formula & case & functional & remark & result \\
\hline
initially bare rutile GeO2(110), after adsorbing 2.8 HCl per nm² & 1.07 nm² cell & r2SCAN+rVV10 & from a provisional projection; sensitive to the slab's thickness & initial-state average ICOHP of the back bonds to O left unbroken, for surface Ge that gains 1 added Cl neighbours -6.25 eV; ⟨ICOHP⟩ of intact Ge–O backbonds, after modification, surface Ge with 1 added Cl -5.27 eV \\
initially clean monoclinic WO3(001) with 3.7 HF per nm² adsorbed & 1.08 nm^2 surface supercell & r2SCAN+rVV10 & from a provisional projection & initial-state average ICOHP of the back bonds to O left unbroken, for surface W that gains 1 added F neighbours -6.62 eV; ⟨ICOHP⟩ of intact W–O backbonds, after modification, surface W with 1 added F -6.97 eV \\
initially bare tetragonal SrTiO3(001), TiO2-ended, after replacing 5.0 O per nm² by 2 Br each & 1.21 nm² cell & r2SCAN+rVV10 & a rebuilt layer, which a real surface needn't reach; from a provisional projection & initial-state average ICOHP of the back bonds to O left unbroken, for surface Sr that gains 1 added Br neighbours -0.58 eV; ⟨ICOHP⟩ of intact Sr–O backbonds, after modification, surface Sr with 1 added Br -0.50 eV \\